First-principles data

[PET-OMat-S (machine-learned potential)] tetragonal RuPd3Ge2Si2 (P4mm): wavenumber of the lowest-lying optical phonon at the Brillouin zone centre (negative if imaginary) = 75.33 cm^-1
[MACE-MPA-0 (machine-learned potential)] tetragonal Co2NiSn (P4/mmm) (remark: doubtful: it relaxed to a cell whose proportions differ from the given one's by over 8%): wavenumber of the lowest-lying optical phonon at the Brillouin zone centre (negative if imaginary) = 102.2 cm^-1